Calculated properties

| Crystal | Space group | System | Method | Result |
|---|---|---|---|---|
| ScMg2Al | Pmmm, No. 47 | - | r2SCAN | net spin moment 0.0 Bohr magnetons per atom |
| CaPdSn2 | Cmcm, No. 63 | - | r2SCAN | calculated electronic band gap 0.0 eV |
| LaZrSbO6 | P312, No. 149 | - | r2SCAN | K_0 137 GPa |
| ZnAl2Se4 | Fd-3m | - | r2SCAN+rVV10 | formation energy per atom -1.0 eV/atom |
| Li2Mo3S4 | P1, No. 1 | - | r2SCAN+rVV10 | crystal density 4.88 g/cm^3; E_hull (compound itself excluded from the hull) -19 meV/atom; atomisation energy per atom 4.81 eV/atom |
| KCaI3(131) slab | Cmcm, No. 63 | - | r2SCAN | specific surface energy 0.2 J/m^2 |
| Ba2VO4(010) slab | P21/c, No. 14 | - | r2SCAN+U+rVV10 | specific surface energy 0.8 J/m^2 |
| SrNi3Sb2(100) slab | C2/m, No. 12 | slab: large | learned potential, on a structure that it relaxed and DFT didn't | ΔE_C* (MLFF energy and relaxation, not DFT-relaxed) 1.35 eV |
| DyGa | Cmcm, No. 63 | - | r2SCAN+rVV10 | modulus of rigidity 49 GPa; modulus of elasticity 121 GPa |
| Hf2Al | I4/mcm | (112) surface | PBEsol | specific surface energy 2.0 J/m^2 |
| thortveitite-type Cd2As2O7 | - | - | r2SCAN+rVV10 | interband spacing to the next-higher band at the electron band edge 4.46 eV; closest approach in energy of the top valence band to the next lower band around the VBM 0.35 eV; effective hole mass m_h* along the direction of smallest mass 1.02 m0; largest principal effective mass of holes 8.96 m0; splitting between the spin-up and spin-down valence band maxima 0.00 eV; splitting between the top two valence bands at the VBM 0.53 eV |
| Sr5Mn5O13 | P4/m, No. 83 | - | r2SCAN+rVV10 | formation energy per atom -2.7 eV/atom |
| ordered ZnGe0.5Si0.5P2 | I-4, No. 82 | - | the study of doping limits (r2SCAN+rVV10, against HSE06's band edges) | n-type pinning energy below the CBM 0.10 eV; p-type dopability limit above the valence band edge -0.04 eV |
| orthorhombic IrSi | - | - | LDA | K_0 238 GPa |
| TaMnGe | P-62m, No. 189 | - | r2SCAN | modulus of rigidity 94 GPa; modulus of elasticity 236 GPa |
| AgZn2GaS4 | I-4 | - | r2SCAN | K_0 75 GPa |